First-principles data

r2SCAN0 gives Ca23PdZr4O32 (Cmmm) a density of 3.70 g/cm³ and an energy above competing phases of 35 meV/atom.
r2SCAN+rVV10 gives the (100) surface of Li2SiO3 (Cmc21) an ionization potential of 6.2 eV.